We ran r2SCAN+rVV10 on one Co adatom at the triangular-microfaceted B step of the Au(111) surface (remark: this method missed its lab check on metal adatoms) and found that its adsorption energy at the step's foot, from the free atom (negative if bound) is -3.887 eV.